crystal & case & functional & remark & removal energy (at the easiest site found, with any ligands taken from the surface) [eV] \\
\hline
4H-SiC(000-1) surface with every top C atom bearing one H, once 2.0 HF/nm² have been adsorbed & removal of one surface atom as SiF(g), 0.98 nm² surface cell & r2SCAN+rVV10 & not checked against measurements; a rebuilt layer, which a real surface needn't reach; an upper bound; on the hexagonally stacked one of this polytype's two terraces & 8.92 \\